- amorphous InGaZnO4, O atom (neighbours In at 2.05 Å (which has 5 O), In at 2.10 Å (5 O), In at 2.15 Å (5 O)), defect-free, quenched sample 4, 1 eV broadening, energy scale calibrated to ZnO's measured peak: LAK with a full core hole on r2SCAN geometries (remark: not checked against measurements; a learned potential made the glass) peak absorption cross section at the oxygen K edge (1st peak out of 5) 1.05 Mb, O K-edge XANES peak height (absolute cross section, 2nd of 5 peaks) 0.71 Mb, σ_peak (O K-edge XAS, peak 3 of 5) 0.62 Mb, cross section at the 4th of 5 maxima in the O K-edge XANES 0.55 Mb, cross section at the 5th of 5 maxima in the O K-edge XANES 0.43 Mb